First-principles data

Y3BiO6 (R-3) was studied in G0W0 with spin-orbit coupling, where its theoretical VBM–CBM gap equals 3.98 eV.

tetragonal AlCaO4Y(110) surface (I4mm) was studied in r2SCAN+rVV10, where its E_vac − E_VBM (semilocal DFT) equals 6.63 eV and its electron affinity (semilocal DFT) equals 2.59 eV.

Within HSEsol, trigonal Bi8Ca8Cl48K7Li (P-3) (non-spin-polarized) is found to have a theoretical VBM–CBM gap of 5.11 eV.

Within r2SCAN, the neutral point defect V_Cu in orthorhombic Cd2CuGaS4 (Pmn21) is found to have a net moment change per monovacancy (ΔM_vac) of 0.00 μB.

Within r2SCAN, hexagonal Ba3C3N3Rh(12-30) surface (P63/m) is found to have a specific surface energy of 0.53 J/m^2.

orthorhombic CuGe3Tb2(111) surface (Fmmm) was studied in RPBE, where its RPBE-calculated hydrogen adsorption energy ΔE_H* equals -0.19 eV, its RPBE adsorption energy of CO equals -0.57 eV and its ΔE(*H) − ΔE(*CO) (GGA-RPBE) equals 0.38 eV.

Within HSE06, tetragonal CaN2Zr (I41/amd) is found to have a theoretical minimum direct energy gap of 0.94 eV and a theoretical fundamental gap including spin–orbit effects of 0.92 eV.

tetragonal CaCu2Sn2(104) surface (P4/nmm) was studied in r2SCAN, where its specific surface energy equals 0.86 J/m^2.

Within r2SCAN+rVV10, AgZnInTe3 (C2221) is found to have a mass density of 5.88 g/cm^3, an energy above the convex hull of competing phases of 10 meV per atom and a cohesive energy Ec of 2.89 eV atom⁻¹.

Within HSE06, orthorhombic K2O3Zr (Pnma) is found to have a theoretical VBM–CBM gap of 5.22 eV.

orthorhombic Ba2Ge3 (Cmcm) was studied in r2SCAN, where its formation energy from the elements equals -0.61 eV atom⁻¹.

Within r2SCAN, orthorhombic Ga2Pt5Zn (Cmmm) is found to have a magnetic moment of 0.00 μ_B/atom.

4Hb-S2Ta (P63/mmc) was studied in r2SCAN+rVV10, where its interlayer slip barrier per unit area equals 2.52 meV/Å^2 and its energy barrier for interlayer sliding at the more resistant gap if two exist equals 2.52 meV/Å^2.

Within r2SCAN, orthorhombic MoN2Y (Pnma) is found to have a mass density of 7.36 g/cm^3, an energy above the convex hull of competing phases of -57 meV per atom, a cohesive energy Ec of 6.14 eV atom⁻¹ and a DOS(EF) of 0.08 per eV per atom.

Within r2SCAN, rhombohedral Co7Er3Mn2(01-15) surface (R-3m) is found to have a specific surface energy of 1.91 J/m^2.

orthorhombic BaKO4V(101) surface (Pnma) was studied in r2SCAN+rVV10, where its specific surface energy equals 0.63 J/m^2.